Calculated properties

Ar impurity at the bcc-Mo Σ19(116)[1-10] STGB, preferred segregation site, areal solute density 1/0.61 nm⁻² | r²SCAN | distance from the Ar solute to the nearest Mo atom 2.52 Å | Bader partial charge of the Ar impurity atom -0.19 e | volume of the Voronoi polyhedron around the Ar solute 21.3 Å^3